First-principles data

crystal	system	method	remark	result
rock-salt magnesium oxide	tin incorporated on the magnesium sublattice, spin-polarized, total moment 0 μB at charge state +2 and 1 μB at charge state +1	DD-r2SCAN	one charge is never the lowest (negative U); such values missed their lab check	E_em for electron capture at q = +2 (vertical, if radiative) 0.96 eV; vertical electron photoionization energy of the defect in charge state +1 4.43 eV; vertical photoluminescence energy for hole capture at charge +1 4.20 eV; Franck-Condon photoionization energy for hole release from charge +2 7.66 eV
amorphous SiO2 (4.1 OH/nm²)	etch step (*O)SiF3 + HF(g) → *OH + SiF4(g) (HF breaking the last Si-O back bond; once the site has reacted with 2 HF), four-coordinate silicon site, initial bond distances 1.56, 1.57 and 1.57 Å to fluorine and 1.60 Å to oxygen, 1.45 nm² cell	transition-state theory on RPBE//r2SCAN+rVV10	r2SCAN+rVV10 missed its lab check on barriers; a lower path may exist; one patch of a glass that a learned potential made; one site of one small amorphous model; the surface is metastable, as it has a lower form	log10(k/s⁻¹) from the adsorbed state at 25 °C -9.3; log10(k/s⁻¹) from the adsorbed state at 250 °C -0.1
amorphous phase of In-Ga-Zn-O with 2:1:1 cation stoichiometry	O atom (of a hydroxyl; neighbours Zn at 2.02 Å (which has 4 O), In at 2.11 Å (6 O); H at 0.973 Å; 0.97 Å from the defect) at interstitial H (charge -1; as a hydroxyl; nearest metals Zn at 2.6 Å, Ga at 2.7 Å, In at 2.7 Å, In at 2.7 Å and Zn at 3.1 Å)	r2SCAN	not checked against measurements; a learned potential made the glass; it may ionize in a larger cell; metals trap two of the electrons, and in HSE06 such forms are almost never as stable as charge +1; without the cell's charged background, about 0.2 eV higher per unit of positive charge; with the core hole its sign may differ	initial-state chemical shift of the O 1s binding energy from its mean in the defect-free film 0.12 eV; initial-state O 1s core-level binding energy shift relative to the same atom in the defect-free structure 0.25 eV
In vacancy near the interface of In0.5Ga0.5As strained in-plane to the InP(001) lattice	depth in InP = 0.8 Å relative to interface 1, first-shell neighbours 2×As, 2×P	HSE06	one site in one model; a broken-symmetry spin state	total spin moment in charge state -1 0.00 Bohr magnetons; nearest P–P spacing across the vacancy for q = -1 3.66 angstrom; Hirshfeld spin on the main spin-bearing atom, As, q = -1 0.54 Bohr magnetons